DFT results

r²SCAN predicts that a sheet of Sb4S3Se3 (remark: doubtful) has an electron affinity χ of 4.36 eV.

r²SCAN predicts that Cs2SnF2Br2Cl2 in #69 has a CBM effective mass of 0.62 m_e.

r²SCAN gives HfFeAl5 in #123 ((110) in-plane biaxial strain of -1.2%) a mean atomic volume of 15.6 Å³/atom.

HSE predicts that GaAl4As2Sb3 in #119 has a calculated minimum vertical band gap of 1.615 eV.

GGA-PBEsol gives Cs2ZnI4 in #11 (in the Cs2CdI4 lattice) a calculated energy band gap of 3.17 eV.

GLLB-SC gives CO2-III (+2.4% [100] uniaxial strain) a mh* (harmonic average over directions) of 6.115 m_e.

PET-OMat-S (machine-learned potential) gives AgInSn in #216 a heat of formation of 0.14 eV per atom.

PET-OMat-S (machine-learned potential) predicts that TaNbCo2Ag4 in P-4m2 (remark: doubtful: the cell is unstable against strain in DFT) has an elastic tensor component C11 of 129.5 GPa, an elastic tensor component C12 of 175.0 GPa, an elastic tensor component C13 of 133.5 GPa, an elastic tensor component C33 of 214.1 GPa and an elastic tensor component C44 of 73.37 GPa.

GGA-PBEsol predicts that Hf2TiSiO8 in #35 (remark: doubtful) has a CBM effective mass of 1.37 m_e.

r²SCAN gives MgLi2PbS4 in #121 a mean atomic volume of 22.8 Å³/atom.

r²SCAN predicts that UPtCu4 in F-43m has a mean atomic volume of 14.1 Å³/atom.

rVV10 predicts that C20H20F6O4PS12 in P-1 (at 1.5 GPa) (remark: without LO-TO splitting) has a maximum zone-center phonon frequency (no LO-TO splitting) of 3100 1/cm.

MS-PBEl gives Co5Al in P-62m (-1% biaxial strain in the (0001) plane) a net magnetic moment μ of 1.30 Bohr magnetons per atom.

GGA-PBEsol gives CsKGe2Sb2 in P3m1 (on the lattice of CsKGe2As2) a median of the energy distribution of optical transitions of 3.062 eV.

r²SCAN gives In3Ga3N3PAs2 in P1 (at 1.5 GPa) a unit-cell parameter a of 6.222 Å, a b of 6.385 Å, a unit-cell edge length c of 6.388 Å, a crystallographic density Dx of 5.864 g cm⁻³, a mean nearest-neighbour distance of 2.160 Å and a shortest N–neighbor distance in the first coordination shell of 1.944 Å.

DFT-LDA predicts that tetragonal TiRh (strained +3% in shear between [100] and [001]) has a DOS near EF (about ±0.2 eV) of 1.203 states/eV per atom, a Fermi velocity averaged over the Fermi surface of 3.613 10⁵ m/s, an E_strain of 2.026 meV/atom and a tangential stress of 1.708 GPa.